DFT results

The reaction GaCH3(g) + H* → GaH(CH3)* (insertion in a surface bond) at a surface Si atom on H-terminated Si(001)-(2×1) (2.36 nm² surface cell) was studied in transition-state theory on RPBE//r2SCAN+rVV10 (remark: not checked against measurements), where its log10 of the number of barrier crossings per second per free site from the gas at 1 Torr and 400 °C equals -4.1, its log10 of the number of barrier crossings per second per free site from the gas at 1 Torr and 600 °C equals -2.6, its log10 of the number of barrier crossings per second per free site from the gas at 1 Torr and 800 °C equals -1.6 and its log10 of the number of barrier crossings per second per free site from the gas at 1 Torr and 1000 °C equals -0.9.
The etch step (*O)3SiF + HF(g) → (*O)2SiF2 + *OH (HF breaking the Si-O back bond, with a neighbouring group of the surface as the proton's relay) on a-SiO2 (1.4 free OH nm⁻²) (Si site, starting coordination 1 F (1.58 Å) + 3 O (1.63, 1.63, 1.65 Å), rupture of the 1.63 Å bond, lateral cell area 1.45 nm²) was studied in transition-state theory on rev-vdW-DF2//r2SCAN+rVV10 (remark: r2SCAN+rVV10 missed its lab check on barriers; one patch of a glass that a learned potential made; one site of one small amorphous model; other bonds change too; the surface is metastable, as it has a lower form), where its decadic logarithm of the barrier-crossing frequency per vacant site in s⁻¹ from the gas at 1 Torr and 25 °C equals -16.0, its decadic logarithm of the barrier-crossing frequency per vacant site in s⁻¹ from the gas at 1 Torr and 250 °C equals -7.7, its decadic logarithm of the barrier-crossing frequency per vacant site in s⁻¹ from the gas at 1 Torr and 600 °C equals -3.3, its log₁₀[k(25 °C)/s⁻¹] for reaction from the adsorbed complex equals -12.9, its log₁₀[k(250 °C)/s⁻¹] for reaction from the adsorbed complex equals -2.0 and its log₁₀[k(600 °C)/s⁻¹] for reaction from the adsorbed complex equals 3.8.